DFT results

When a (001) slab of alpha-sodium vanadium trioxide (C2/c) (11.1 Å thick film) is calculated with DFT-PBEsol, the surface energy γ is 0.4 J/m². When Ba₆GaBiSb (P-6) is calculated with hybrid DFT (HSE06), the theoretical band-gap energy is 0.0 eV. When Co incorporated on the Ir sublattice (Co_Ir) (next to 4 Ir and 4 Ni) in La₂Ir₅Ni₅ (Pmmm) (site fraction 1/10) is calculated with hybrid DFT (HSE06), the substitution energy E_sub is 1.6 eV. When a (010)-oriented slab of Cs₄RuO₄ (around 13 Å in thickness, indices relative to the ordered structure's axes, outermost O exchanged for S) is calculated with HISS (remark: doubtful: the cells may differ in a second way, such as a distortion that only some of them made, so their differences needn't come from the stated change), the maximum atom-resolved spin moment is 1.232 μ_B.